First-principles data

- orthorhombic Zn<sub>7</sub>P<sub>10</sub> (Fdd2): r2SCAN centre of the most intense infrared absorption band 220 cm^-1, integrated intensity of the strongest infrared absorption band 422 km/mol, ΣI_IR 3855 km/mol, max. polar LO freq. 496 cm^-1
- monoclinic ThCu<sub>2</sub>Ba<sub>2</sub>S<sub>5</sub> (C2/m): r2SCAN centre of the most intense infrared absorption band 189 cm^-1, integrated intensity of the strongest infrared absorption band 793 km/mol, ΣI_IR 3166 km/mol, max. polar LO freq. 337 cm^-1
- monoclinic W<sub>3</sub>Ca<sub>2</sub>O<sub>8</sub> (Cm): r2SCAN+U centre of the most intense infrared absorption band 427 cm^-1, integrated intensity of the strongest infrared absorption band 1703 km/mol, ΣI_IR 12142 km/mol, max. polar LO freq. 777 cm^-1
- monoclinic V<sub>2</sub>CaO<sub>4</sub> (P2<sub>1</sub>/m): r2SCAN+U and HSE06 centre of the most intense infrared absorption band 405 cm^-1, integrated intensity of the strongest infrared absorption band 1117 km/mol, ΣI_IR 5510 km/mol, max. polar LO freq. 699 cm^-1
- NiMn4O8 (C2/m): r2SCAN+U and HSE06 centre of the most intense infrared absorption band 425 cm^-1, integrated intensity of the strongest infrared absorption band 3311 km/mol, ΣI_IR 10492 km/mol, max. polar LO freq. 723 cm^-1
- Ga2TiO5 (Cmcm): r2SCAN centre of the most intense infrared absorption band 521 cm^-1, integrated intensity of the strongest infrared absorption band 2508 km/mol, ΣI_IR 8722 km/mol, max. polar LO freq. 867 cm^-1
- orthorhombic ZnMgSe<sub>2</sub> (Pnma): r2SCAN+rVV10 and r2SCAN centre of the most intense infrared absorption band 283 cm^-1, integrated intensity of the strongest infrared absorption band 172 km/mol, ΣI_IR 905 km/mol, max. polar LO freq. 359 cm^-1
- X2-Sc<sub>2</sub>SiO<sub>5</sub> (C2/c): r2SCAN centre of the most intense infrared absorption band 615 cm^-1, integrated intensity of the strongest infrared absorption band 1010 km/mol, ΣI_IR 7899 km/mol, max. polar LO freq. 1051 cm^-1
- tetragonal ScCuBa<sub>2</sub>O<sub>4</sub> (P4/mmm): r2SCAN centre of the most intense infrared absorption band 294 cm^-1, integrated intensity of the strongest infrared absorption band 1767 km/mol, ΣI_IR 6475 km/mol, max. polar LO freq. 728 cm^-1
- tetragonal HgCu<sub>2</sub>O<sub>4</sub> (I4<sub>1</sub>/a): r2SCAN centre of the most intense infrared absorption band 656 cm^-1, integrated intensity of the strongest infrared absorption band 884 km/mol, ΣI_IR 2281 km/mol, max. polar LO freq. 686 cm^-1
- cubic NbAg<sub>3</sub>S<sub>4</sub> (P-43m): r2SCAN+rVV10 and r2SCAN centre of the most intense infrared absorption band 386 cm^-1, integrated intensity of the strongest infrared absorption band 553 km/mol, ΣI_IR 588 km/mol, max. polar LO freq. 397 cm^-1
- cubic Th<sub>3</sub>P<sub>4</sub> (I-43d): r2SCAN centre of the most intense infrared absorption band 211 cm^-1, integrated intensity of the strongest infrared absorption band 3867 km/mol, ΣI_IR 6997 km/mol, max. polar LO freq. 292 cm^-1
- tetragonal Cd<sub>2</sub>HgMgS<sub>4</sub> (I-42m): r2SCAN+rVV10 and r2SCAN centre of the most intense infrared absorption band 247 cm^-1, integrated intensity of the strongest infrared absorption band 886 km/mol, ΣI_IR 2540 km/mol, max. polar LO freq. 375 cm^-1
- triclinic SrSbF<sub>7</sub> (P-1): r2SCAN centre of the most intense infrared absorption band 626 cm^-1, integrated intensity of the strongest infrared absorption band 326 km/mol, ΣI_IR 1723 km/mol, max. polar LO freq. 712 cm^-1
- Hf(AsO4)F (C2/m): r2SCAN centre of the most intense infrared absorption band 743 cm^-1, integrated intensity of the strongest infrared absorption band 1116 km/mol, ΣI_IR 5395 km/mol, max. polar LO freq. 1056 cm^-1
- La2Hf2O7 (Cmc21): r2SCAN centre of the most intense infrared absorption band 261 cm^-1, integrated intensity of the strongest infrared absorption band 2048 km/mol, ΣI_IR 12211 km/mol, max. polar LO freq. 786 cm^-1